Computed values

## tetragonal barium tetrafluorostannate
r²SCAN results
V/N: 17.4 Å^3/atom

## NiTiScSi2 (#12), (10-1) slab, spin-paired calculation
r²SCAN results
work function φ: 3.72 eV

## CsAl7Sb4As2Te2 (I-4m2)
HSE results
calculated minimum direct band gap: 1.57 eV
calculated Eg (with SOC): 1.37 eV

## MgAl2SiN4 (I-42m)
r²SCAN results
calculated band gap Eg: 3.81 eV